Compound, Space group, Case, Method, Remark, Result
the aqueous cleavage of the Ge-Si bond of Ge(SiH3)(OH)2-SiH3 (a cluster model of SiGe) by HF, -, "6 further explicit waters, etchant at 1 mol/L, associative path", ωB97M-V/SMD//B3LYP-D4, this method missed its lab check, "relative Gibbs energy of the post-reaction complex (25 °C, separated reactants as zero) -17.7 kJ mol⁻¹"
amorphous oxide of In and Ga in the atomic ratio 1:1, -, "O atom (bonded to 3 Ga at 1.84 to 1.94 Å), non-defective cell, melt-quench realization 8", HSE06 on r²SCAN geometries, such values missed their lab check; a learned potential made the glass, C_Q(¹⁷O) 4.92 MHz
CuAu-type As2GaIn, -, "Vac_Ga-H_i associate, In and Ga in alternate (001) planes (the real alloy is mostly random), charge -2, Cs symmetry, local vibrational mode: the 2nd highest of 3, a bend or wag of H across its bond to As", DFT-r2SCAN, -, H→D isotope shift of the defect's harmonic vibrational frequency -159.9 1/cm; harmonic isotopic frequency ratio ω_H/ωD (D substituted for the H atom of the defect) 1.392
β-Si3N4(0001) with 6.0 NH2 and 6.0 NH per nm², -, "band of the antisymmetric Si-N stretch of N bonded to Hf and two Si (one mode per cell) at the reacting site before the step N-HfCl(NH2)2* + NH3 → N-Hf(NH2)3* + HCl (earlier: HfCl4 binds at N-H and loses Cl as HCl, then NH3 replaces the grafted group's Cl with NH2, releasing HCl (twice)), 1.5 nm² cell", DFT-PBEsol, -, average bond length for the stretching mode 1.693 Å
(001) SnF4 surface, -, "reaction Sn* + 4 F* + 2 Hdmae(g) → Sn vacancy + SnF2(dmae)2(g) + 2 HF(g) (dmae = 2-dimethylaminoethoxide) at a top Sn atom (originally bonded to 6 F), cell area 1.65 nm²", rev-vdW-DF2//r²SCAN+rVV10, r2SCAN+rVV10 missed its lab check on which materials etch, overall ΔE per removed atom 2.13 eV
gas-phase dissociation Hf(EtCp) → Hf + EtCp, -, -, CCSD(T)//ωB97X-D3(BJ), not checked against measurements; spin-contaminated; an atom's spin-orbit lowering may be too small, BDE at 0 K 4.35 eV
borophosphosilicate glass with three B and two P to 14 Si (modelled as Si28B6P4O75), -, "reaction P-O + CH3OH → P-OCH3 + H-O of one molecule with one P-O bond, lowest found in a search over such bonds", r²SCAN+rVV10, this method missed its lab check on reaction energies; the glass is a bond-switching model, overall reaction energy from the free gas molecule and guest-free glass to the product (negative if downhill) -0.83 eV
In on Al's site near the interface of amorphous Al2O3 on amorphous InGa3Zn2O8, -, "0.0 Å into the amorphous InGa3Zn2O8 from interface 2, at a site bonded to 4 O", TASK, one site in one model; a metastable level in HSE06; the glass itself may hold the carrier; the same calculation in HSE06 missed its lab check, +1/0 trap level above the valence band edge of amorphous InGa3Zn2O8 0.16 eV
4H-silicon carbide, -, "B_C-Mg_Si associate, C(k) and Si(k) sites, spin moment 2 μB in the +1 charge state and 1 μB in the 0 charge state, with the 0 state in a metastable geometry", DD-r²SCAN, one charge is never the lowest (negative U); such values missed their lab check, "vertical luminescence energy for conduction-band electron capture, initial defect charge +1 0.59 eV; vertical defect-to-conduction-band transition energy, initial charge 0 1.34 eV; vertical PL energy, valence band hole captured by the defect at q = 0 2.16 eV; vertical optical ionization energy, hole to the valence band, initial charge state +1 2.91 eV"
amorphous In-Ga-Zn oxide (In:Ga:Zn = 2:3:1), -, "In atom (with a share of the trapped electrons; neighbours O at 2.12, 2.22, 2.30 and 2.40 Å; nearest metal Ga at 2.75 Å; 1.8 Å from the defect) at an O vacancy (charge 0; the missing O was bonded to 1 In, 1 Ga and 1 Zn; nearest metals In at 1.8 Å, Ga at 2.0 Å, Zn at 2.2 Å, In at 3.3 Å and In at 3.5 Å)", HSE06 ΔSCF on r²SCAN geometries, not checked against measurements; a learned potential made the glass; includes a lasting rearrangement of the glass, In 3d core-level shift (CLS) from the mean In binding energy in the pristine film 0.05 eV
gas-phase dissociation Mn(EtCp)(OH)⁺ → Mn(EtCp) + OH⁺, -, -, ωB97M-V//ωB97X-D3(BJ), not checked against measurements, 0 K dissociation energy 9.84 eV
a-In–Ga–Zn–O with cation ratio In:Ga:Zn = 4:1:1, -, "O atom (bonded to 2 In and 1 Zn; 3.73 Å from the defect) at an O vacancy holding two H (charge +2; as one H on metal and a hydroxyl; the missing O was bonded to 4 In; nearest metals In at 2.1 Å, In at 2.3 Å, In at 2.5 Å, In at 2.6 Å and Ga at 3.3 Å)", DFT-r2SCAN, such values missed their lab check; a learned potential made the glass, C_Q(¹⁷O) 4.97 MHz; EFG asymmetry parameter η 0.05
sapphire (aluminum oxide), -, "Pb_Al center, q = +1", HSE06 (partly with r²SCAN force constants) + T-matrix, not checked against measurements; the defect's scattering is probably a little low; a charged defect's resonance can depend on the cell's size, "minimum resonant phonon-scattering frequency, sharp or broad, from the phase shifts δ(ω) 3.2 THz"
the gas-phase protolysis Ni(CH2CHCH2)Cp + PH3 → Ni(PH2)Cp + CH3CHCH2, -, -, transition-state theory with Eckart tunneling on PW6B95-D3(BJ)//ωB97X-D3(BJ), "the same calculation in ωB97M-V missed its lab check on rates; needs a change of spin, so may be far slower", log10 of the high-pressure-limit rate constant (cm³ molecule⁻¹ s⁻¹) for the singlet pathway at 100 °C -23.7; log10 of the high-pressure-limit rate constant (cm³ molecule⁻¹ s⁻¹) for the singlet pathway at 200 °C -21.7; log10 of the high-pressure-limit rate constant (cm³ molecule⁻¹ s⁻¹) for the singlet pathway at 300 °C -20.3; log10 of the high-pressure-limit rate constant (cm³ molecule⁻¹ s⁻¹) for the singlet pathway at 400 °C -19.2
InGaZnO4, P2/m, "W on In's site, Ga and Zn ordered in rows, charge +2, spin 1/2, on the In site with 6 O at a mean 2.19 Å, about Ci symmetry, nucleus: Zn with 4 O at 1.96 to 2.06 Å, 3.58 Å from the atom with the most spin, mean of 2 alike", PBEsol on HSE06 geometries, sensitive to the k-mesh, ⁶⁷Zn quadrupolar coupling constant CQ 9.30 MHz; N↑ − N↓ in the atom's Voronoi cell 0.002 electrons
rock-salt lead(II) selenide, -, Na_i center, DD-RSH-CAM + a hydrogenic model with r²SCAN's band mass, "a lower state may be missing; spin-orbit coupling matters here, and is left out; this method missed its lab check", (+/0) charge transition level above the VBM 0.54 eV; (+/0) charge transition level below the CBM 0.00 eV